First-principles data

1. cyclo[CH2CH2CHCHCH] adsorbate on the Al/Cu-terminated (101) surface of the θ phase of CuAl2: rev-vdW-DF2 shortest adsorbate-to-substrate C–Cu bond distance 2.37 Å, shortest adsorbate-to-substrate C–Al bond distance 2.03 Å, length of the longest C-C bond within the adsorbed species 1.55 Å